Simulation summary

1. thermal atomic layer deposition of Ru on Ru(10-15) from Ru(Me-amd)2(CO)2 and H2O, with the metal precursor dosed first, doses: 10 Pa for 2 s then 100 Pa for 10 s, with 5 s purges, Me-amd: N,N'-dimethylacetamidinate: a mean-field microkinetic model on rev-vdW-DF2 (worse than guessing on published processes) (remark: this model missed its lab check; every site acts as a step edge in the model; the precursor already loosens a ligand as it lands; the model has no sink for the precursor's carbon, so any that stays limits growth; by-products leave only because the model's crowding weakens their binding; self-limited growth; growth that counts as self-limited may still rise with the dose) net Ru deposition per ALD cycle at 200 °C 8.3 atoms/nm², net Ru deposition per ALD cycle at 300 °C 16 atoms/nm²